Simulation summary

formula  system  theory  remark  initial-state In 1s core-level binding energy shift relative to the In average in the defect-free film [eV]  initial-state indium 1s core-electron binding energy minus that of the same atom without the defect [eV]
a-InGaZnO4 obtained at a quenching rate of 270 K ps⁻¹  In atom (bonded to 4 O; to 6 O without the defect; 3.71 Å from the defect) at interstitial H (charge +1; as a hydroxyl; nearest metals Zn at 2.6 Å, Zn at 2.6 Å, Zn at 2.7 Å, In at 2.9 Å and Ga at 3.1 Å)  DFT-r2SCAN  not checked against measurements; a learned potential made the glass; without the cell's charged background, about 0.2 eV higher per unit of positive charge; with the core hole its sign may differ  0.30  0.10